crystal; space group; system; method; remark; result
CO2; Pnma; external pressure of 2 GPa; HSE06+D3; -; theoretical bandgap energy 8.54 eV
orthorhombic FeS2; -; -; TPSS; -; directional harmonic mean hole mass ⟨1/m_h*⟩⁻¹ 0.834 m_e
higher manganese silicide Mn4Si7; -; -; PBEsol; without LO-TO splitting; maximum zone-center phonon frequency (no LO-TO splitting) 541 cm⁻¹
RuNi3Al4; P4/mmm; -; HSE06; -; theoretical bandgap energy 0.00 eV
Pb2ZrSnO6; Pmm2; biaxially strained by -1% in the (001) plane; WC; -; electron effective mass 0.33 m_e
W8SiC3; R-3m; -; AM05; -; D(E) averaged from about 0.4 eV below to about 0.4 eV above E_F 0.599 states/eV per atom
Al3Y3AgCuHg; P-6; -; PET-MAD-S 1.6 (machine-learned potential); without LO-TO splitting; maximum zone-center phonon frequency (no LO-TO splitting) 286 cm⁻¹
CdSiCl6; R-3; -; evGW0@r2SCAN; -; theoretical direct gap E_g,dir 5.052 eV
PbCd3SSe3; P3m1; -; PET-OMAD-S (machine-learned potential); -; volume per atom 29.4 Å3/atom
B2 TiPd; Pm-3m; -; LDA; -; theoretical bandgap energy 0.00 eV
Pt4NiCu5; P4/mmm; biaxially strained by +2% in the (001) plane; r²SCAN; -; "strain energy 2.651 meV atom⁻¹; direction-averaged in-plane stress σ_ip (positive for tension) 1.825 GPa"
Bi2S2Te; I4/mmm; -; r²SCAN; -; "ρ_calc 7.251 g/cm3; average nearest-neighbour interatomic distance 2.935 Å; cell parameter a 4.601 Å; unit-cell edge length c 13.19 Å; average of the 4 shortest interatomic distances from the S site 2.737 Å"
Mo2GaC; R-3m; -; PET-MAD-S 1.6 (machine-learned potential); without LO-TO splitting; maximum zone-center phonon frequency (no LO-TO splitting) 607 cm⁻¹
TiPd2Ag4; C2/m; +1% uniaxial strain along [010], other dimensions held; PBEsol; -; "D(E) averaged from about 0.2 eV below to about 0.2 eV above E_F 0.490 states/eV per atom; strain energy 0.810 meV atom⁻¹; uniaxial tensile stress (negative in compression) 1.770 GPa"
Pb2Hf2ZrO8; C2/m; -; MACE-MPA-0 (machine-learned potential); -; "G_VRH 32.66 GPa; E_Hill 88.03 GPa; Poisson's ratio from the Hill-averaged bulk and shear moduli 0.347; longitudinal wave speed c_L in a polycrystal 4.218 km/s; polycrystalline shear wave velocity 2.039 km/s; Debye temperature derived from elastic moduli 270.2 K"
ZrTi4Co; P4/mmm; -; TM; -; net magnetic moment μ 0.07 Bohr magnetons per atom
Sr3TiGeO7; I4mm; -; MACE-MPA-0+D3(BJ) (machine-learned potential); -; compression modulus 144 GPa
FeIn5; I4/mcm; -; r²SCAN; -; "D(E) averaged from about 0.4 eV below to about 0.4 eV above E_F 0.494 states/eV per atom; spin polarisation near the Fermi level -37.88 %; G_VRH 22.04 GPa; E_Hill 57.58 GPa; elastic stiffness c11 75.16 GPa; elastic stiffness c12 32.70 GPa"
ZrGe2; I4/mmm; -; OFR2; -; "D(E) averaged from about 0.2 eV below to about 0.2 eV above E_F 0.997 states/eV per atom; average electron speed at the Fermi level 3.881 10⁵ m/s; ΔE relative to P6222 196.5 meV atom⁻¹"
ordered In0.5Ga0.5Sb; P4/mmm; uniaxially strained by +3% along [110]; PET-OMat-S (machine-learned potential); -; volume per atom 27.3 Å3/atom
K2InYI6; R3; -; PET-OMAD-S (machine-learned potential); -; "elastic stiffness c44 5.89 GPa; Poisson's ratio from the Hill-averaged bulk and shear moduli 0.361; longitudinal wave speed c_L in a polycrystal 2.089 km/s; polycrystalline shear wave velocity 0.973 km/s; Debye temperature derived from elastic moduli 91.98 K"
LaYSn2Sb2O12; P31m; -; r²SCAN; -; theoretical bandgap energy 2.58 eV
Sr2CaCl6; C2/m; -; HSE06+BSE; -; "ground-state direct-exciton binding energy 0.683 eV; photon energy of the first optically allowed exciton resonance 5.379 eV; reflectance (589 nm) 8.325 %; refractive index at 589 nm 1.811"
Ru2CuAl6; C2/c; -1% uniaxial strain along [010]; PET-OMat-S (machine-learned potential); -; volume per atom 16.7 Å3/atom